First-principles data

r2SCAN+rVV10 gives the reaction O-H* + Hf(NMe2)4 → O-Hf(NMe2)3* + HNMe2 (with further changes of bonds; Hf(NMe2)4 = tetrakis(dimethylamido)hafnium) on (0001) face of 4H-SiC with a single OH on every outermost silicon (0.98 nm² cell) (remark: not checked against measurements; includes a surface proton's move; on the hexagonally stacked one of this polytype's two terraces) a reaction energy between isolated reactants and isolated products, surface annealed of -3.14 eV.
HSE06-D3(BJ)//r2SCAN+rVV10 predicts that the reaction [C5H7O2]* + Mo(MeCp)(CO)2(NO) → [C5H7O2]Mo(MeCp)(CO)(NO)* + CO (Mo(MeCp)(CO)2(NO) = dicarbonyl(methylcyclopentadienyl)(nitrosyl)molybdenum) at a full inhibitor layer of acetylacetone (enol) (bound by Hacac + OH* → C5H7O2* + H2O; 3.6 per nm²), less one molecule per cell, on amorphous Al2O3 with 7.2 OH per nm² (1.11 nm² cell) (remark: not checked against measurements; one patch of a glass that a learned potential made; the slab has a lower form) has a ΔE_r for forming the adsorbed products from the non-interacting reactants of 1.50 eV and a ΔE_r for non-interacting reactants going to non-interacting products of 1.45 eV.
rev-vdW-DF2//r2SCAN+rVV10 gives the reaction HfCl4 → HfCl3* + Cl* on dried amorphous SiO2, with strained, exposed Si and 1.4 free OH per nm² (1.45 nm² cell) (remark: not checked against measurements; one patch of a glass that a learned potential made; other bonds change too; the slab has a lower form) a ΔE_r for forming the adsorbed products from the non-interacting reactants of -1.95 eV.
RPBE//r2SCAN+rVV10 gives the reaction Cl* + H* → HCl(g) (recombinative desorption) at neighbouring atoms of two dimers in one row (Si-Cl and Si-H) on Si(001)-(2×1) with spectator H adatoms and a single Sb atom buried directly below the reaction site (2.36 nm² cell) (remark: not checked against measurements; its electronic state is in doubt) a reaction energy to the separated products of 1.60 eV and a desorption energy of the volatile product of -0.24 eV.